Crystal  Symmetry  Method  Result
Sc3Pd2Ga4 intermetallic  C2/m  DFT (r2SCAN)  Sc 3d PDOS at EF (states/eV/Sc atom) 0.52; Pd 4d PDOS at EF (states/eV/Pd atom) 0.12; Ga 4s PDOS at EF (states/eV/Ga atom) 0.023; Ga 4p PDOS at EF (states/eV/Ga atom) 0.21
MgVRuRh intermetallic  F-43m  DFT (r2SCAN)  V 3d PDOS at EF (states/eV/V atom) 0.17; Ru 4d PDOS at EF (states/eV/Ru atom) 0.041; Rh 4d PDOS at EF (states/eV/Rh atom) 0.038
WCr4Ru intermetallic  F-43m  DFT (r2SCAN)  W 5d PDOS at EF (states/eV/W atom) 0.76; Cr 3d PDOS at EF (states/eV/Cr atom) 0.74; Ru 4d PDOS at EF (states/eV/Ru atom) 1.00
SrCu3S3 (strontium copper sulfide)  R-3  DFT (r2SCAN)  Sr 4d PDOS at EF (states/eV/Sr atom) 0.11; Cu 3d PDOS at EF (states/eV/Cu atom) 0.65; S 3p PDOS at EF (states/eV/S atom) 0.64
Cu3Ag intermetallic  P4/nmm  DFT (r2SCAN)  Cu 3d PDOS at EF (states/eV/Cu atom) 0.098; Ag 4d PDOS at EF (states/eV/Ag atom) 0.043
Y2Ni2In  P4/mbm  DFT (r2SCAN)  Y 4d PDOS at EF (states/eV/Y atom) 0.56; Ni 3d PDOS at EF (states/eV/Ni atom) 0.45; In 5s PDOS at EF (states/eV/In atom) 0.033; In 5p PDOS at EF (states/eV/In atom) 0.66
TiPt6In intermetallic  P4/mmm  DFT (r2SCAN)  Ti 3d PDOS at EF (states/eV/Ti atom) 0.30; Pt 5d PDOS at EF (states/eV/Pt atom) 0.57; In 5s PDOS at EF (states/eV/In atom) 0.033; In 5p PDOS at EF (states/eV/In atom) 0.12
Zr4RhC2 (zirconium rhodium carbide)  Cmcm  DFT (r2SCAN)  Zr 4d PDOS at EF (states/eV/Zr atom) 0.48; Rh 4d PDOS at EF (states/eV/Rh atom) 0.23; C 2p PDOS at EF (states/eV/C atom) 0.090
Ba2Cu3O2Se2  I4/mmm  DFT (r2SCAN)  Ba 5d PDOS at EF (states/eV/Ba atom) 0.034; Cu 3d PDOS at EF (states/eV/Cu atom) 0.34; O 2p PDOS at EF (states/eV/O atom) 0.082; Se 4p PDOS at EF (states/eV/Se atom) 0.42
YMgCu2 intermetallic  Fm-3m  DFT (r2SCAN)  Y 4d PDOS at EF (states/eV/Y atom) 1.47; Cu 3d PDOS at EF (states/eV/Cu atom) 0.11
ScPd2Cu intermetallic  P4/mmm  DFT (r2SCAN)  Sc 3d PDOS at EF (states/eV/Sc atom) 0.17; Pd 4d PDOS at EF (states/eV/Pd atom) 0.075; Cu 3d PDOS at EF (states/eV/Cu atom) 0.081
AsP2  C2/m  r²SCAN+rVV10  As 4s PDOS at EF (states/eV/As atom) 0.011; As 4p PDOS at EF (states/eV/As atom) 0.22; P 3p PDOS at EF (states/eV/P atom) 0.036